[r²SCAN+U] FeH2P3O10 (P21/c): compression modulus = 34 GPa
[DFT-r2SCAN] AgCu3 (P4/nmm) (remark: metallic, and in good metals electrons carry most of the heat): electron thermal conductivity ke at 300 K (WF law) = 290 W/(m·K), ratio of bulk to shear moduli (K/G) = 3.39, longitudinal sound velocity = 4.54 km s⁻¹, transverse wave speed cT = 2.09 km s⁻¹, Debye-averaged speed of sound = 2.35 km s⁻¹, Debye temperature TD = 299 K, minimum lattice thermal conductivity κ_min = 0.88 W/(m·K)
[r²SCAN+U] FeO24P6Sn2V3 (P1): mean Bader basin volume V_Bader of Fe = 7.9 Å^3, mean Bader basin volume V_Bader of Sn = 23.6 Å^3, mean Bader basin volume V_Bader of V = 7.2 Å^3, mean Bader basin volume V_Bader of P = 2.8 Å^3, mean Bader basin volume V_Bader of O = 15.4 Å^3
[DFT-r2SCAN] Au3Ba2GaGe4 (P-4m2): 5p orbital population per Ba atom (occupied states) = 6.0, centroid of the occupied Ba 5p PDOS (EF = 0) = -13.50 eV, 5d orbital population per Au atom (occupied states) = 9.6, centroid of the occupied Au 5d PDOS (EF = 0) = -4.99 eV, 4s orbital population per Ga atom (occupied states) = 1.3, centroid of the occupied Ga 4s PDOS (EF = 0) = -6.16 eV
[DFT-r2SCAN] In2Ni9Y (P4/mbm): elastic constant C11 = 261 GPa, elastic constant C12 = 110 GPa, elastic constant C13 = 109 GPa, elastic constant C33 = 231 GPa, elastic constant C44 = 60.1 GPa, elastic constant C66 = 87.6 GPa
[r²SCAN+rVV10] MgCl2·4H2O (Pbcn): 2p orbital population per O atom (occupied states) = 5.1, VBM-referenced center of mass of the occupied O 2p partial DOS = -3.56 eV, 1s orbital population per H atom (occupied states) = 0.4, VBM-referenced center of mass of the occupied H 1s partial DOS = -6.27 eV, 3p orbital population per Cl atom (occupied states) = 5.7, VBM-referenced center of mass of the occupied Cl 3p partial DOS = -0.54 eV
[DFT-r2SCAN] C2Cr4GaZn (P-6m2): distance between the nearest chromium and carbon atoms = 2.00 Å, distance between the nearest chromium and gallium atoms = 2.70 Å, distance between the nearest chromium and zinc atoms = 2.74 Å
[DFT-r2SCAN] Mn3TaV2 (P4/mmm): average interband ε₂ between 800 and 2500 nm = 44
[DFT-r2SCAN] Ca4ZnGa3 (Pmm2): unscreened free-carrier plasma energy ħω_p = 3.67 eV, unscreened plasma energy (minimum over polarisation directions) = 1.66 eV, energy of the lowest-lying plasmon = 11.83 eV, Q_LSP (−ε′/ε″) at 633 nm = 0.56, solar absorptance αs (opaque) = 39 %, visible light transmittance of a 10 nm film = 38 %
[DFT-r2SCAN] As2BaCuNi (I-4m2): plasma frequency ωp = 4.21 eV, rms Fermi velocity ⟨v_F²⟩^(1/2) = 4.95 ×10⁵ m/s, product of resistivity and mean free path = 14.5 ×10⁻¹⁶ Ω m², lowest plasma frequency ωp = 2.77 eV, ωp,max = 4.77 eV, electrical resistivity times electron mean free path (ρ·λ) for transport along the best axis = 11.4 ×10⁻¹⁶ Ω m²
[r²SCAN + spin-orbit coupling] Ca4SnTe5 (I4/mmm): spin-splitting energy ΔE (VB) = 0.00 meV, k-linear spin-splitting coefficient of the valence band = 0.00 eV Å, conduction band spin-splitting energy = 0.00 meV, spin-splitting strength α in the conduction band = 0.00 eV Å
[r²SCAN+rVV10] NpScSe4Tl2 (P2/m): electron m* (∥ b) = 0.69 mₑ, electron m* (∥ a) = 0.71 mₑ, me* (⊥ ab) = 6.8 mₑ
[DFT-r2SCAN] As3LaZn3 (Pnma): main component Vzz of the EFG tensor at La = 6.57 ×10²¹ V/m², La-site field-gradient asymmetry parameter = 0.77, absolute value of eQV_zz/h at the lanthanum nucleus = 32.7 MHz, highest NQR transition frequency for La = 6.57 MHz
[DFT-HSE06] BrI7Nb3 (Cm): maximum absolute site-projected moment within Nb spheres = 0.34 μ_B
[r²SCAN+U] CsF6HgNi (Imma): electron effective mass m* = 3.30 mₑ
[DFT-r2SCAN] La2RuZn6 (C2/m): shear modulus G = 22.7 GPa, E-modulus = 60.9 GPa, negative ratio of transverse to axial strain = 0.34, ρ = 7.34 g cm⁻³, modulus of hydrostatic compression = 55.3 GPa, AU = 8.6